CSi (F-43m), primary C recoil, E_recoil = 20.6 eV, single run, T = 0 K, N = 184 atoms, CN = 4 (Si), PKA direction [0.17 -1 0.01], 48° off the PKA→Si bond vector, impact parameter b = 0.7 Å to C 4.3 Å ahead by RPBE on r2SCAN geometries (remark: not checked against measurements) -> max. PE over trajectory frames (perfect lattice taken as zero) 17.16 eV
Si (Fd-3m), primary Si recoil, 4-fold coordinated by Si, 144 atoms in the cell, 0 K, knock-on direction ≈3° from [-1-1-1] and 69° from an outward bond vector, Si atom 4.0 Å ahead and 2.0 Å off that line, one run with recoil energy 10.9 eV by r2SCAN meta-GGA (remark: not checked against measurements) -> max. PE over trajectory frames (perfect lattice taken as zero) 9.67 eV
C (Fd-3m), recoiling C atom, bonded to 4 C, 184-atom cell at 0 K, kicked about 3° off [111], 3° from pointing at a bonded neighbour, on a line that passes 0.1 Å from the C atom 1.5 Å ahead, one trajectory after a recoil of 35.7 eV by HSE06 on r2SCAN geometries (remark: not checked against measurements) -> max. PE over trajectory frames (perfect lattice taken as zero) 29.25 eV
MgO (Fm-3m), primary Mg recoil, 6-fold coordinated by O, 184 atoms in the cell, 0 K, knock-on direction ≈3° from [100] and 3° from an outward bond vector, O atom 2.1 Å ahead and 0.1 Å off that line, one run with recoil energy 117 eV by r2SCAN molecular dynamics -> excess potential energy over the defect-free crystal at t = 384.12 fs 24.66 eV